SevenNet-l3i5 (machine-learned potential) predicts that Sr2Mg2ZnAu3Al4 [Cm] has a formation energy from the elements of -0.47 eV atom⁻¹. r2SCAN+rVV10 predicts that CrRu5Si4 [P4/mmm, No. 123] (remark: not the ground state) has a formation energy from the elements of -0.54 eV atom⁻¹. HSE predicts that HfTaMoS6 [R3] (remark: doubtful: it includes the strain energy of another functional's geometry) has a formation energy from the elements of -1.18 eV atom⁻¹. MACE-MPA-0 (machine-learned potential) predicts that BaAg2O2 [I41/amd] has a formation energy from the elements of -1.23 eV atom⁻¹. rVV10 predicts that Fe2MnNi [Fm-3m, No. 225] has a formation energy from the elements of 0.15 eV atom⁻¹. r2SCAN+D3(BJ) gives C22H32S4 [P-1] a formation energy from the elements of -0.12 eV atom⁻¹. GGA-PBEsol predicts that CoGaMo4S8 [F-43m, No. 216] has a formation energy from the elements of -0.79 eV atom⁻¹. GGA-PBEsol predicts that AgLaNZr [Cmcm, No. 63] has a formation energy from the elements of -1.03 eV atom⁻¹. HSE predicts that GeO4Sc6Sn [C2/m, No. 12] (remark: doubtful: it includes the strain energy of another functional's geometry) has a formation energy from the elements of -2.12 eV atom⁻¹. WC predicts that Ba3Fe2O9Sr [P-3m1, No. 164] (remark: doubtful: it includes the strain energy of another functional's geometry) has a formation energy from the elements of -2.31 eV atom⁻¹. DFT-LDA gives Ag3Co2Ir3 [Amm2, No. 38] (remark: doubtful: it includes the strain energy of another functional's geometry) a formation energy from the elements of 0.33 eV atom⁻¹. rev-vdW-DF2 predicts that Mo2VSe4Te2 [P3m1] has a formation energy from the elements of -0.51 eV atom⁻¹. rev-vdW-DF2 gives Ti4SeTe7 [P3m1] a formation energy from the elements of -0.66 eV atom⁻¹. MS-PBEl predicts that Li2GeS3 (lithium metathiogermanate) [Imm2, No. 44] has a formation energy from the elements of -0.92 eV atom⁻¹. DFT-LDA predicts that CdCs2Sb2Sr [P-4m2, No. 115] (remark: doubtful: it includes the strain energy of another functional's geometry) has a formation energy from the elements of -0.63 eV atom⁻¹. HSE predicts that Sc9In3N2 [P-3m1] has a formation energy from the elements of -0.95 eV atom⁻¹.